Compound	Symmetry	Case	Method	Remark	ΔE$_f$ [eV]
tetragonal GaZnCr$_4$S$_8$	I-4m2	neutral Cr vacancy (V$_{Cr}$), 28-atom supercell, referenced to the pure elements	r2SCAN	-	2.61
cubic Fe$_4$TiMg	F-43m	neutral Ti vacancy (V$_{Ti}$), 24-atom supercell, referenced to the pure elements	PET-OMat-S (machine-learned potential)	-	3.93
tetragonal ordered In$_{0.4}$Al$_{0.6}$P$_{0.2}$As$_{0.8}$	I-4m2	neutral Al vacancy (V$_{Al}$) (next to 2 As and 2 P), 30-atom supercell, referenced to the pure elements	LDA	doubtful: it includes the strain energy of another functional's geometry	4.55
Fe2PtAl3	P4/mmm	neutral Al vacancy (14-fold site), 24-atom cell, from the pure elements	r2SCAN	doubtful	2.97
monoclinic NiTiSi$_4$	C2/m	neutral Ni-on-Si antisite (Ni$_{Si}$) (next to 1 Ni, 3 Si and 3 Ti), 36-atom supercell, referenced to the pure elements	r2SCAN	-	0.31
PtSeTe	P21/m	neutral Pt vacancy, 24-atom cell, from the pure elements	PBEsol	-	1.94
orthorhombic TaCuRb$_2$S$_4$	Fddd	neutral S vacancy (V$_{S}$), 32-atom supercell, referenced to the pure elements	PET-OMat-S (machine-learned potential)	-	3.47
triclinic Sn$_2$Ge$_4$SeTe$_5$	P1	neutral Te vacancy (V$_{Te}$) (site 5 of 5), 24-atom supercell, referenced to the pure elements	PET-MAD-S 1.6 (machine-learned potential)	-	1.25
In5GaN4As2	Cm	neutral Li interstitial, 24-atom cell, from the pure elements	r²SCAN+SOC	doubtful: it includes the strain energy of another functional's geometry	-0.01
trigonal HgCd$_5$SeTe$_5$	P3m1	neutral Te self-interstitial (Te$_{i}$), 36-atom supercell, referenced to the pure elements	LDA	doubtful: it includes the strain energy of another functional's geometry	0.71
monoclinic Ga$_4$In$_3$P$_6$As	Cm	neutral In vacancy (V$_{In}$) (site 2 of 3), 28-atom supercell, referenced to the pure elements	r²SCAN+D3(BJ)	doubtful: it includes the strain energy of another functional's geometry	4.79
trigonal PbSe	P-3m1	neutral Se-on-Pb antisite (Se$_{Pb}$), in the lead-rich limit, using a cell of 36 atoms	mBEEF	doubtful: it includes the strain energy of another functional's geometry	4.20
CsNa2Bi	R-3m	neutral Bi vacancy, 32-atom cell, from the pure elements	r2SCAN	-	3.08
tetragonal Rh$_3$RuCa$_2$Si$_4$	P-4m2	neutral Rh self-interstitial (Rh$_{i}$), 30-atom supercell, referenced to the pure elements	MACE-MPA-0 (machine-learned potential)	-	0.99
BeCd4SSe4	R3m	neutral Se vacancy (site 3 of 4), 40-atom cell, from the pure elements	r²SCAN+rVV10	-	2.75
monoclinic ordered In$_{0.75}$Ga$_{0.125}$Al$_{0.125}$N	Pm	neutral In vacancy (V$_{In}$) (site 4 of 6), 32-atom supercell, referenced to the pure elements	PBEsol	-	6.41